DFT results

formula  space group  case  method  result  expt.
CuGeO2  #129  at 5 GPa  DFT-PBE  volume 13.8 Å3/atom  -
Sb  R-3m  -  PBE+D3(BJ)  volumetric mass density 7.109 g/cc; nearest-neighbor distance averaged over all atoms 3.052 angstrom; a 4.303 angstrom; lattice constant c 5.321 angstrom; minimum nearest-neighbour distance for Sb 3.052 angstrom  Sb (metallic, hexagonal, R-3m): density = 6.684 g/cm³